Calculated properties

[r2SCAN+rVV10] Na3LiU2Se6 (C2/m): mean Na Bader volume = 9.5 Å^3, mean Li Bader volume = 4.3 Å^3, mean U Bader volume = 20.6 Å^3, mean Se Bader volume = 37.7 Å^3
[r2SCAN+rVV10 shifted to the HSE06 gap] CsCdPuTe3 (Cmcm): na(589 nm) = 2.80, refractive index at 589 nm for light polarized along b = 2.46, refractive index for 589 nm light polarised parallel to the c-axis = 2.76
[r2SCAN] Ca3Si2As4 (C2/c): average Ca Bader charge = 1.46 e, average Si Bader charge = 0.99 e, average As Bader charge = -1.59 e
[r2SCAN+rVV10] Rb3GaP2 (Ibam): formation energy = -0.5 eV atom⁻¹
[r2SCAN] Mg2RuH4 (Cmcm): B/G = 1.55, longitudinal wave velocity = 6.00 km/s, transverse wave speed cT = 3.54 km/s, average elastic wave velocity vm = 3.92 km/s, θ_Debye = 542 K, minimal lattice thermal conductivity (k_min) = 1.6 W/m·K
[r2SCAN] ordered Zr0.5Ti1.5Pd (P4mm): CIE L* = 84, CIELAB a* = 0.00, b* coordinate in CIELAB colour space = 3, chroma C* = 3
[r2SCAN+rVV10 shifted to the HSE06 gap] Na2ZrI6 (R-3): no(589 nm) = 2.35, refractive index for 589 nm light polarised parallel to the c-axis = 2.41
[r2SCAN] Rb2SrZn3F12 (R-3m): total magnetic moment per atom = 0.1 μB/atom